DFT results

r2SCAN gives OsS$_2$ (osmium disulfide) (space group Pnnm) a K$_0$ of 182 GPa.

In the lab, ZrBr2 (trigonal) shows a formation enthalpy of -404.6 kJ/mol (298 K). HSE06+D3 gives ZrBr2 (space group P63/mmc) a formation enthalpy of -1.5 eV per atom.

r²SCAN+rVV10 predicts that CsGa$_{11}$Sb$_{12}$ (100) (space group C2) has a VBM depth below vacuum of 1.6 eV.

r2SCAN gives Cu$_4$CdSn (space group P$\bar{6}$m2) a magnetization M of 0.0 μB per atom.